DFT results

crystal, space group, method, "computed conduction band minimum relative to the small hole polaron level, with any spin-orbit correction to Eg [eV]"
AgMg2AlSe4, "I-42m, tetragonal", "derived from HSE06, and from the study of self-trapping (r2SCAN+rVV10, with the carrier's self-interaction removed), with any spin-orbit correction", 2.41
BiV3O9, "C2221, orthorhombic", "derived from HSE06, and from the study of self-trapping (r2SCAN, with the carrier's self-interaction removed), with any spin-orbit correction", 2.42
Ba8Mo8O31(O2), "P1, triclinic", "derived from HSE06, and from the study of self-trapping (r2SCAN, with the carrier's self-interaction removed), with any spin-orbit correction", 2.37
Mg4HfSn4GeF30, P1, "derived from HSE06, and from the study of self-trapping (r2SCAN, with the carrier's self-interaction removed), with any spin-orbit correction", 1.65
InAs3O9, "Cc, monoclinic", "derived from HSE06, and from the study of self-trapping (r2SCAN, with the carrier's self-interaction removed), with any spin-orbit correction", 2.33
TiGeF6, "R3, rhombohedral", "derived from HSE06, and from the study of self-trapping (r2SCAN+rVV10, with the carrier's self-interaction removed), with any spin-orbit correction", 1.72
Li2Sr3(O2)4, C2/m, "derived from HSE06, and from the study of self-trapping (r2SCAN, with the carrier's self-interaction removed), with any spin-orbit correction", 1.99
CsKIn2F6, Pc, "derived from HSE06, and from the study of self-trapping (r2SCAN+rVV10, with the carrier's self-interaction removed), with any spin-orbit correction", 1.56
TlY(C2O4)2·4H2O, "I41/a, tetragonal", "derived from HSE06, and from the study of self-trapping (r2SCAN+rVV10, with the carrier's self-interaction removed), with any spin-orbit correction", 1.33
Mg5Zn11O(OH)15F15, "P1, triclinic", "derived from HSE06, and from the study of self-trapping (r2SCAN, with the carrier's self-interaction removed), with any spin-orbit correction", 1.16
Rb9Ca5GaBr10F10, "I4, tetragonal", "derived from HSE06, and from the study of self-trapping (r2SCAN+rVV10, with the carrier's self-interaction removed), with any spin-orbit correction", 2.30
Na3GaSiO5, Pna21, "derived from HSE06, and from the study of self-trapping (r2SCAN, with the carrier's self-interaction removed), with any spin-orbit correction", 2.64